DFT results

When Pb4Zn2S3Se3 [P3m1] is calculated with DFT-r2SCAN, the mean electron effective mass is 0.69 m_e. When InIrMgZr [F-43m] is calculated with DFT-r2SCAN, the mean electron effective mass is 1.06 m_e. When CsBrF2 [R-3m] is calculated with DFT-PBEsol, the mean electron effective mass is 1.18 m_e. We ran DFT-r2SCAN on F4H4MgSrZn2 [Cmmm] and found that its mean electron effective mass is 0.42 m_e.